With r2SCAN+rVV10, we obtain for a single Ir adatom at an A step (with a square microfacet) of Rh(111) (remark: this method missed its lab check on metal adatoms; the adatom is metastable, as it's lower once it enters or rearranges the surface; the slab's magnetism may be an artefact) a ΔE_ads at the bottom of the step, from the free atom (negative for exothermic adsorption) of -6.659 eV.